crystal; symmetry; system; functional; remark; result
gaseous Ni(CO)2(thf); -; name: dicarbonyl(tetrahydrofuran)nickel; ωB97X-D3(BJ); -; "Hirshfeld charge q(Ni) -0.05 e; sum of the C and O Hirshfeld charges in each carbonyl ligand -0.09 e; Hirshfeld charge on the tetrahydrofuran ligand 0.23 e"
ZrO2 with the monoclinic P21/c structure, La acceptors on 6.25% of the cation sublattice, O-site vacancies (1.56%) providing charge compensation; -; stress-free, one quasi-random Zr30La2O63 cell; r2SCAN+rVV10; -; "average Born effective charge of La 4.34 e; average Born effective charge of Zr 5.28 e; average Born effective charge of O -2.65 e"
gaseous YH(NHMe)2; -; name: hydridobis(methylamido)yttrium; ωB97X-D3(BJ); -; "Hirshfeld charge q(Y) 0.79 e; q_Hirshfeld(terminal H on central Y) -0.29 e; Hirshfeld charge on each methylamido ligand -0.25 e"
gas-phase ion-pair formation e⁻ + Ni(CO)2(py) → Ni(CO)2⁻ + pyridine⁺ + e⁻; -; py: pyridine; r2SCAN-D4//ωB97X-D3(BJ); "not checked against measurements; the double hybrid and the other functionals disagree"; reaction threshold energy from thermochemistry at 0 K 9.35 eV
Ga dangling bond back-bonded to three N atoms near the interface of SiO2 on the polar faces of Al0.25Ga0.75N; -; 0.6 Å into the Al0.25Ga0.75N from interface 1, the metal face, (0001), of Al0.25Ga0.75N against SiO2; DFT-HSE06; "one site in one model; this method failed its lab check on Si and SiC"; effective correlation energy U for defect charge q = 0 0.66 eV
Mo(110) with adsorbed ZnO; -; -; rev-vdW-DF2; some starts fell apart, so it may be short-lived; "sum of net atomic Bader charges over the adsorbate -0.70 e; ΔWF on adsorption, 1.12 nm² per adsorbate -0.07 eV; wavenumber of the stiffest harmonic adsorbate mode 675 cm^-1"
a single F adatom on Ir(111); -; -; transition-state theory on r2SCAN+rVV10; this method missed its lab check on barriers; "rate constant k_hop(25 °C) per path, easiest direction 1.3e+08 s⁻¹; rate constant k_hop(100 °C) per path, easiest direction 9.9e+08 s⁻¹; rate constant k_hop(250 °C) per path, easiest direction 1e+10 s⁻¹; rate constant k_hop(400 °C) per path, easiest direction 3.9e+10 s⁻¹"
TaN; P-6m2; WC-type structure, in uniaxial strain normal to (10-10), lateral lattice held; DFT-r2SCAN; not checked against measurements; "theoretical strength σth without Poisson contraction (uniaxial strain, first Cauchy stress peak) 65.0 GPa; engineering strain corresponding to the ideal tensile strength 18 %; ratio of theoretical strength to longitudinal modulus 0.096"
hydroxylated m-ZrO2(-111) slab carrying 4.5 bridging OH per nm²; -; "tetrakis(dimethylamido)hafnium adsorbed on a full inhibitor layer of butanal (bound by butanal + H* → C4H9O*; 3.0 per nm²), 1.33 nm² cell"; r2SCAN+rVV10; -; "shortest H(molecule)–H(inhibitor) distance 2.10 Å; vertical distance of the precursor's Hf above the undisturbed layer's highest heavy atom 1.2 Å; sum of the Bader net atomic charges over the adsorbed molecule 0.02 e"
reaction Ta(CH3O)5(g) + 4 [AlCl3]2(g) + 7 H2(g) → Al3Ta(s) + 5 Al(CH3O)Cl2(g) + 14 HCl(g); -; -; optB88-vdW//rev-vdW-DF2; this method missed its lab check, putting depositions too far uphill; "ΔEel for the reaction 18.92 eV; reaction free energy at 200 °C with each gas at 1 bar 13.36 eV; reaction free energy at 300 °C with each gas at 1 bar 12.23 eV; reaction free energy at 400 °C with each gas at 1 bar 11.13 eV"
In2O3 (amorphous); -; O atom (bonded to 3 In at 2.09 to 2.15 Å), defect-free, quenched sample 3; LAK on r2SCAN geometries; "such values missed their lab check; a learned potential made the glass"; ¹⁷O quadrupolar coupling constant C_Q 4.45 MHz
amorphous In-Ga-Zn oxide (In:Ga:Zn = 5:1:6); -; "Zn atom (bonded to 4 O and 1 H; to 4 O without the defect; 1.80 Å from the defect) at interstitial H (charge -1; as H on metal; nearest metals Zn at 1.7 Å, Zn at 1.8 Å, Zn at 2.7 Å, Zn at 3.1 Å and Zn at 3.2 Å)"; LAK on r2SCAN geometries; "such values missed their lab check; a learned potential made the glass; usually not the lowest form at this charge"; ⁶⁷Zn quadrupole coupling C_Q (eQV_zz/h) 13.3 MHz
amorphous In-Ga-Zn oxide (In:Ga:Zn = 2:1:2); -; "Zn atom (bonded to 4 O; 3.06 Å from the defect) at an O vacancy (charge 0; the missing O was bonded to 2 In and 2 Zn; nearest metals In at 2.0 Å, In at 2.2 Å, Zn at 2.6 Å, Zn at 3.1 Å and In at 3.7 Å)"; DFT-r2SCAN; "not checked against measurements; a learned potential made the glass; it may ionize in a larger cell; with the core hole its sign may differ"; "initial-state chemical shift of the Zn 1s binding energy from its mean in the defect-free film 0.06 eV; ΔEB(Zn 1s, initial state) with respect to the same site in the defect-free cell 0.20 eV"
gas-phase dissociation WF5(OSiMe3) → WF4(OSiMe3) + F; -; -; ωB97M-V//ωB97X-D3(BJ); not checked against measurements; bond cleavage energy at 0 K 4.88 eV
hydroxylated α-Al2O3(0001) (15.3 bridging OH/nm²); -; band of the O-H stretch of OH bonded to two Al (one mode per cell) at the reacting site after the step O-H* + MoOCl4 → O-MoOCl3* + HCl, 1.4 nm² cell; r2SCAN+rVV10; "such values missed their lab check in r2SCAN+rVV10; the product may have lower forms"; "ω_harm 3832 cm^-1; ν_anh (Morse estimate) 3644 cm^-1; harmonic vibrational frequency upon H-to-D isotopic substitution 2789 cm^-1"
amorphous InGaZnO_x (In/Ga/Zn molar ratio 4/1/1); -; "O atom (bonded to 4 In; 2.92 Å from the defect) at interstitial H (charge -1; as a hydroxyl; nearest metals In at 2.4 Å, Zn at 2.5 Å, In at 2.5 Å, In at 2.8 Å and In at 2.9 Å)"; HSE06 on r2SCAN geometries; "such values missed their lab check; a learned potential made the glass; metals trap two of the electrons, and in HSE06 such forms are almost never as stable as charge +1; includes a lasting rearrangement of the glass"; ¹⁷O quadrupolar coupling constant C_Q -2.51 MHz
bare W(110) slab; -; "reaction HfCl4 → HfCl3* + Cl* at a full inhibitor layer of acetic acid (bound by AcOH → C2H3O2* + ½ H2; 7.4 per nm²), less one molecule per cell,, 1.48 nm² cell, gas at 10 Pa"; transition-state theory on r2SCAN+rVV10; "not checked against measurements; the inhibitors move aside, over an unknown barrier; the product can fall back, so it assumes a further step that takes 1 s; with estimated vibrations"; "log10 of the net turnover frequency in s⁻¹ at 150 °C, neglecting competing reactions -19.8; log10 of the net turnover frequency in s⁻¹ at 250 °C, neglecting competing reactions -18.3; log10 of the net turnover frequency in s⁻¹ at 350 °C, neglecting competing reactions -17.6"
transition state of the gas-phase reaction Hf(CH3O)(MeCp)2(CH3) + SiH3OH → Hf(OSiH3)(MeCp)2(CH3) + CH3OH; -; "singlet path; second reactant: a molecular model of a lone silanol, in its smallest model; surface modeled: silica"; ωB97X-D3(BJ); -; "length of the forming H–O bond 1.25 Å; H–O Mayer bond order (forming bond) 0.36"
gas-phase reaction Ir(allyl)(C2H4)2 → Ir(C2H4)2 + allyl; -; -; r2SCAN-D4//PBE0-D3(BJ); not checked against measurements; bond dissociation energy at 298 K (as an enthalpy) 251.9 kJ mol⁻¹
HfO2 (hafnium(IV) oxide); Pca21; P(i) diffusion, path: the lowest for long-range travel along one line, charge -1; DFT-r2SCAN; not checked against measurements; Em 0.71 eV
gaseous GeMe3(O2CH); -; name: (formato)trimethylgermane; ωB97X-D3(BJ); -; vibrational zero-point energy 3.667 eV
zinc blende ZnO doped with 8.33% Cd on the cation sites; -; stress-free, one quasi-random Zn44Cd4O48 cell; DFT (LDA); not checked against measurements; ΔE relative to wurtzite 13.1 meV per formula unit
the gas-phase ion-pair formation e⁻ + AlMe3(OH2) → AlMe2(OH2)⁺ + CH3⁻ + e⁻; -; -; r2SCAN-D4//ωB97X-D3(BJ); not checked against measurements; reaction threshold energy from thermochemistry at 0 K 8.58 eV
gaseous ScCp3; -; name: tris(cyclopentadienyl)scandium; ωB97M-V without VV10//ωB97X-D3(BJ); not checked against measurements; mean static electronic polarisability 27.8 Å3
interstitial H near the SiO2/Si(111) interface; -; 2.5 Å into the Si from interface 2, bonded to 2 Si at charge +1, bonded to 1 Si at charge -1; DFT-HSE06; one site in one model; "total spin moment in charge state 0 1 μB; d_min of the H atom (bond to Si, q = 0) 1.672 Å; intrinsic atomic orbital (IAO) partial charge of H in charge state 0 -0.09 e; max. Hirshfeld spin per atom (Si, q = 0) 0.30 μB"
α-cristobalite SiO2(101) precovered with 4.9 F/nm², with a further 3.7 HF/nm² adsorbed; -; 1.63 nm² cell; r2SCAN+rVV10; a rebuilt layer, which a real surface needn't reach; "E_HOMO of the slab's top half (vs. vacuum level) -9.28 eV; LUMO level of the upper half of the slab relative to vacuum -2.50 eV"
aniline adsorbed on bare anatase TiO2(101); -; coverage 0.86 per nm², intact; r2SCAN+rVV10; -; "min. d(N–Ti), adsorbate N to surface Ti 2.34 Å; maximum adsorption-induced C–N bond length change 0.042 Å; maximum adsorption-induced N–H bond length change 0.012 Å; largest change in C–C bond distance upon adsorption -0.010 Å"
gaseous SbCl3(OH2)⁺; -; doublet, cation of: aquatrichloroantimony; ωB97X-D3(BJ); -; "length of the shortest bond between central Sb and ligand Cl 2.253 Å; center-to-ligand d_max(Sb–Cl) 2.288 Å; r(Sb-O) 2.404 Å; minimum bond angle θ(Cl–Sb–Cl) 104 degrees; largest Cl–Sb–Cl bond angle 107 degrees; smallest angle between Sb–Cl and Sb–O bonds at the same Sb atom 87 degrees"
AlN (wurtzite); -; stress-free, uniform polarization reversal through the layered hexagonal structure; r2SCAN+rVV10; not checked against measurements; ferroelectric switching energy barrier 226.2 meV per formula unit
the 180° domain wall on (100) in polar orthorhombic (Pca21) Zr0.75Hf0.25O2; -; with the tetragonal pattern kept and the polar layers in register, cations ordered with one Hf in each 12-atom cell; DFT-r2SCAN; not checked against measurements; "domain-wall energy 206.8 mJ/m²; barrier for the whole wall to move one step, with oxygen staying in its cation tetrahedron 97.4 mJ/m²; ΔP across the wall (O staying in its cation tetrahedron) 103.6 μC/cm2"
a-Si2N2O with NH2, OH and NH surface densities of 1.7, 3.4 and 3.4 nm⁻²; -; reaction O-H* + PH2(tBu) → O-PH(tBu)* + H2 (PH2(tBu) = (tert-butyl)phosphine), 1.18 nm² cell, gas at 10 Pa; transition-state theory on ωB97M-V//r2SCAN+rVV10; "r2SCAN+rVV10 missed its lab check on sticking probabilities; its edge-sharing tetrahedra may be unusually reactive; one patch of a glass that a learned potential made; the slab has a lower form; with estimated vibrations"; "log10 of the net turnover frequency in s⁻¹ at 150 °C, neglecting competing reactions -26.1; log10 of the net turnover frequency in s⁻¹ at 250 °C, neglecting competing reactions -21.2; log10 of the net turnover frequency in s⁻¹ at 350 °C, neglecting competing reactions -17.9; log10 of the net turnover frequency in s⁻¹ at 450 °C, neglecting competing reactions -15.4"
gas-phase reaction Zr(vinyl)Cl3 → ZrHCl3 + C2H2; -; -; transition-state theory on CCSD(T)//PBE0-D3(BJ); "not checked against measurements; the saddle lies below the separated products"; "log10(k∞/s⁻¹) at 200 °C -5.5; log10(k∞/s⁻¹) at 300 °C -2.2; log10(k∞/s⁻¹) at 400 °C 0.1"